Calculated properties

1. YCo$_{2}$B$_{2}$ [P$\bar{1}$, no. 2]: r²SCAN nearest neighbours (B–B) 1.73 Å, nearest neighbours (Co–B) 1.91 Å, nearest neighbours (Y–B) 2.73 Å
2. KAg$_{3}$VTe$_{4}$ [R3m, no. 160]: r²SCAN+rVV10 nearest neighbours (V–Te) 2.60 Å, nearest neighbours (Ag–Te) 2.77 Å, nearest neighbours (K–Te) 3.32 Å
3. Nb$_{2}$Co$_{2}$Ir [P4/mbm, no. 127]: r²SCAN nearest neighbours (Co–Co) 2.28 Å, nearest neighbours (Nb–Co) 2.44 Å, nearest neighbours (Co–Ir) 2.70 Å
4. C$_{4}$H$_{5}$LiO$_{2}$ [C2/c, no. 15]: r²SCAN+rVV10 nearest neighbours (H–C) 1.09 Å, nearest neighbours (C–O) 1.26 Å, nearest neighbours (Li–O) 1.91 Å
5. Ag$_{2}$Sn$_{2}$Bi [P4/mbm, no. 127]: r²SCAN nearest neighbours (Ag–Ag) 2.93 Å, nearest neighbours (Ag–Sn) 2.99 Å, nearest neighbours (Ag–Bi) 3.27 Å
6. Zr$_{5}$Ga$_{2}$Bi$_{2}$ [Cmce, no. 64]: r²SCAN nearest neighbours (Ga–Ga) 2.68 Å, nearest neighbours (Zr–Ga) 2.79 Å, nearest neighbours (Zr–Bi) 3.02 Å
7. Sc$_{6}$Ge$_{2}$AsS$_{3}$ [C2/m, no. 12]: r²SCAN nearest neighbours (Sc–Ge) 2.66 Å, nearest neighbours (Sc–S) 2.68 Å, nearest neighbours (Sc–As) 2.69 Å
8. Cs2WO4 [C2/m]: r²SCAN nearest neighbours (W–O) 1.78 Å, nearest neighbours (Cs–O) 3.01 Å
9. LaRhS [P$\bar{6}$m2, no. 187]: r²SCAN nearest neighbours (Rh–S) 2.44 Å, nearest neighbours (La–Rh) 3.11 Å
10. V$_{6}$Ga$_{2}$Al [P$\bar{1}$, no. 2]: r²SCAN nearest neighbours (V–V) 2.53 Å, nearest neighbours (V–Ga) 2.56 Å, nearest neighbours (Al–Al) 2.58 Å
11. Bi$_{2}$NpO$_{6}$ [Pnnm, no. 58]: r²SCAN nearest neighbours (Np–O) 1.85 Å, nearest neighbours (Bi–O) 2.16 Å
12. CoSF [P2/m, no. 10]: r²SCAN nearest neighbours (Co–F) 2.06 Å, nearest neighbours (S–S) 2.13 Å